Simulation summary

Calculations on an isolated pair of neutral Mn and Tl atoms (lowest electronic state found, relative to the separate atoms) with scalar-relativistic r²SCAN (remark: not checked against measurements) yield a two-body interaction energy at 0.3 Å separation of 11107.9 eV, a two-body interaction energy at 0.35 Å separation of 7347.2 eV, a two-body interaction energy at 0.4 Å separation of 5002.5 eV, a two-body interaction energy at 0.45 Å separation of 3529.9 eV, a two-body interaction energy at 0.5 Å separation of 2559.7 eV and a two-body interaction energy at 0.6 Å separation of 1391.5 eV.